Calculated properties

We ran r2SCAN+rVV10 on KTlI2 in P4/mmm and found that its ΔHf is -1.19 eV/atom.
When tetragonal Y₂ZnO₂ in I4/mmm is calculated with r2SCAN, the average volume per atom is 18.1 Å³/atom.
When monoclinic BaSr₂TeO₆ in P2₁/c is calculated with r2SCAN, the calculated bandgap is 3.93 eV. When BaSr2TeO6 (phase not stated) is measured, the optical gap is 5.17 eV (powder, doped with Dy3+, x = 0.08, diffuse reflectance Tauc plot).
We ran r2SCAN+U on tetragonal La₂CuFeO₆ in I4/m and found that its electron band mass is 1.24 m_0.